Calculated properties

At the DFT (PBEsol) level, Ti4HF7 (space group P-43m) shows a volume of 10.7 Å³ per atom.
At the DFT (PBEsol) level, CsCdInP2 (space group C2/m) shows a volume of 29.8 Å³ per atom.
According to DFT (PBEsol), Pb4CdS5 (space group Immm) has a volume of 24.5 Å³ per atom.
According to PET-OMAD-S (machine-learned potential), Mg2Cd4SeS4Te (space group Cm) has a volume of 26.1 Å³ per atom.
According to rev-vdW-DF2, Sc4Se3Te3 (space group C2/m) has a volume of 26.6 Å³ per atom.
According to r2SCAN meta-GGA, PdNiAu6 (space group I4/mmm) has a volume of 16.3 Å³ per atom.
At the r2SCAN meta-GGA level, Ti6Pb2O (space group P-3m1) shows a volume of 16.6 Å³ per atom.
According to MACE-MPA-0 (machine-learned potential), RuZn4 (space group I4/m) has a volume of 14.1 Å³ per atom.